| Compound | Case | Theory | Remark | Isotropic ²⁹Si hyperfine coupling a [MHz] | Axial ²⁹Si hyperfine coupling b (A∥ = a + 2b) [MHz] |
|---|---|---|---|---|---|
| diamond cubic Si | Sn on a lattice site complexed with Ga on a lattice site, charge 0, spin 1/2, about C3v symmetry, nucleus: Si with 3 Si at 2.34 to 2.35 Å and 1 Sn at 2.53 Å, 2.53 Å from the atom with the most spin, mean of 3 alike | r2SCAN on HSE06 geometries | probably depends on the cell's size; the isotropic part lacks core polarization | -1.06 | -3.20 |